Hg₂ZnTeSe₂ (100) in Cmc2₁, #36; r2SCAN+rVV10; E_vac − E_VBM 5.50 eV
Cs₂ZrF₆ (0001) in P3̄m1, #164; r²SCAN; E_vac − E_VBM 8.26 eV
P (100) in C2/m, #12; r2SCAN+D4; E_vac − E_VBM 6.28 eV
Sr₂TeCl₂ (0001) in P3̄m1, #164; r²SCAN; E_vac − E_VBM 5.62 eV
NbVF6 in R-3, (01-12) surface; r2SCAN+rVV10; E_vac − E_VBM 4.49 eV
CoTeO₃ (001) in Pnma, #62; r²SCAN; E_vac − E_VBM 5.09 eV
CaMg₂P₂ (011̄1) in P3̄m1, #164; r2SCAN+rVV10; E_vac − E_VBM 4.01 eV
AgIn₃As₂Se₂ (001) in P4̄m2, #115; r2SCAN+rVV10; E_vac − E_VBM 5.84 eV
Y2(SeO3)2(SeO4) in C2/c, (110) surface; r²SCAN; E_vac − E_VBM 7.36 eV
K₂NaSb (0001) in P6₃/mmc, #194; r²SCAN; E_vac − E_VBM 2.11 eV
ZnInAsSe (001) in P4̄m2, #115; r2SCAN+rVV10; E_vac − E_VBM 4.75 eV
MgFeGaO4 in Imma, (110) surface; r2SCAN+U; E_vac − E_VBM 5.74 eV